DFT results

PBEsol on r²SCAN+rVV10 geometries gives Ruddlesden-Popper Ca4Sn3O10 (stress-free, space group P21/c, the ideal Ruddlesden-Popper cell's axes a ≤ b) (remark: not checked against measurements; the Ruddlesden-Popper cell can't hold tilts that may lower it) a mean Z*aa(Ca) of 2.39 e, an average Born effective charge of Ca along the b axis of 2.39 e, an average Born effective charge of Ca along the c axis of 2.48 e, a mean Z*aa(Sn) of 4.23 e, an average Born effective charge of Sn along the b axis of 4.23 e and an average Born effective charge of Sn along the c axis of 3.90 e.